formula & case & theory & remark & valence band maximum of the slab's upper half relative to vacuum [eV] & vacuum-referenced CBM projected on the upper half of the slab [eV] \\
\hline
initially unpassivated AlN(10$\bar{1}$0) with chlorine adsorbed to an areal density of 2.2 atoms/nm² & cell area 0.93 nm² & r²SCAN+rVV10 & - & -6.95 & -5.75 \\
initially bare Si0.5Ge0.5(100), with buckled dimers (p(2×2)), after adsorbing 3.3 Cl per nm² & 1.23 nm² cell & HSE06//r²SCAN+rVV10 & one random arrangement of the alloy; r2SCAN+rVV10 missed its lab check on level shifts & -6.02 & -5.12 \\
half-OH, half-H terminated Ge(100)-(2×1) surface (one of each per dimer, every OH on the same side of the row) with F in place of 3.1 OH per nm² & cell area 1.28 nm² & r²SCAN+rVV10 & this method missed its lab check on level shifts & -6.07 & -4.67 \\
initially bare (10$\bar{1}$0)-oriented GaN after a surface uptake of 6.1 × 10¹⁴ HBr/cm² & cell area 0.99 nm² & HSE06//r²SCAN+rVV10 & - & -6.76 & -3.71 \\